First-principles data

* trigonal SnGe₁₄C [P3m1], neutral carbon self-interstitial, periodic cell with 48 atoms: hybrid DFT (HSE06) near-Fermi-level density of states (DOS, window half-width ≈ 0.4 eV) 0.050 states/eV per atom
* B1 scandium monoselenide, germanium dopant on a scandium site, 1 in every 16 substituted: DFT (PBEsol) near-Fermi-level density of states (DOS, window half-width ≈ 0.4 eV) 0.580 states/eV per atom